With r2SCAN meta-GGA, we obtain for a Be_Al-Hf_Al pair in aluminum nitride (AlN) (defect charge of 0) (remark: such values missed their lab check) a N 1s binding energy shift relative to defect-free bulk in the initial-state approximation (single atom 1.2 Å from the defect centre) of -0.14 eV, a N 1s binding energy shift relative to defect-free bulk in the initial-state approximation (single atom 1.9 Å from the defect centre) of 0.11 eV, an initial-state chemical shift of the N 1s binding energy with respect to the defect-free host, averaged over 2 atoms located 2.7 Å from the center of the defect of 0.23 eV, an initial-state chemical shift of the N 1s binding energy with respect to the defect-free host, averaged over 2 atoms located 2.9 Å from the center of the defect of -0.47 eV and a N 1s binding energy shift relative to defect-free bulk in the initial-state approximation (single atom 3.4 Å from the defect centre) of 0.46 eV.